DFT results

formula  case  functional  remark  change from the bulk in the spacing between cation layers 2 and 3 (counted from the polarization's positive face) [%]  change from the bulk in the spacing between cation layers 3 and 4 (counted from the polarization's positive face) [%]  change from the bulk in the spacing between cation layers 4 and 5 (counted from the polarization's positive face) [%]
free-standing (111) slab of polar orthorhombic (Pca21) ZrO2 with 5 cation layers  polar axis along c, 2 O replaced by NH on each surface per 46 Å² cell  r2SCAN+rVV10  not checked against measurements  0.4  -0.6  -0.2